First-principles data

Calculations on an N atom (in C4H14HfN3; bonded to 2 H and Hf; accepting an H bond from O) of the adsorbed product of the step O-Hf(C5H5)(NMe2)2* + NH3 → O-Hf(NH2)(NMe2)2* + CpH (earlier: HfCp(NMe2)3 binds at O-H and loses NMe2 as HNMe2) on (101)-oriented α-cristobalite SiO2 with a single-silanol surface concentration of 4.9 × 10¹⁴ cm⁻² (at a coverage of 0.61/nm²) with PBEsol ΔSCF on r2SCAN+rVV10 geometries (remark: not checked against measurements; the product may have lower forms) yield a core-level N 1s binding-energy shift (relative to N bonded to 3 H in gaseous NH3) of -2.06 eV.
Calculations on an N atom (bonded to 2 C and Si; one of 2 alike) of intact adsorbed SiH(NMe2)3 on hydroxylated monoclinic HfO2(-111), with 2.3 terminal OH and 2.3 bridging OH per nm² (coverage 0.76 per nm²) with PBEsol ΔSCF on r2SCAN+rVV10 geometries (remark: not checked against measurements) yield a core-level N 1s binding-energy shift (relative to N bonded to 2 C and Si in gaseous SiH(NMe2)3) of 0.00 eV.
Calculations on an antimony substitutional on silicon (Sb_Si) in β-silicon nitride (charge -1, atom: N with 2 Si at 1.71 Å and 1 Sb at 2.06 Å, 1.9 Å from the defect) with r2SCAN ΔSCF (remark: such values missed their lab check) yield a core-level N 1s binding-energy shift (relative to the same site in the perfect crystal) of -1.10 eV, a core-level N 1s binding-energy shift (relative to the mean over N's sites in the perfect crystal) of -1.00 eV, an initial-state part of the N 1s shift (relative to the same site in the perfect crystal) of -0.70 eV and a final-state (screening) part of the N 1s shift (relative to the same site in the perfect crystal) of -0.40 eV.
With r2SCAN ΔSCF on r2SCAN+rVV10 geometries, we obtain for an N atom (in C8H20N2Si; bonded to H, C and Si) of reacted SiH2(NHtBu)2 (split into C8H21N2Si (on Ru) and H (on Ru)) on pristine ruthenium (0001) substrate (at a coverage of 0.63/nm²) (remark: not checked against measurements; other products may be lower) a core-level N 1s binding-energy shift (relative to N bonded to H, C and Si in gaseous SiH2(NHtBu)2, after adding the adsorbate-free surface's work function) of -0.64 eV, an initial-state part of the N 1s shift (relative to N bonded to H, C and Si in gaseous SiH2(NHtBu)2, after adding the adsorbate-free surface's work function) of 1.48 eV and a final-state (screening) part of the N 1s shift (relative to N bonded to H, C and Si in gaseous SiH2(NHtBu)2, after adding the adsorbate-free surface's work function) of -2.12 eV.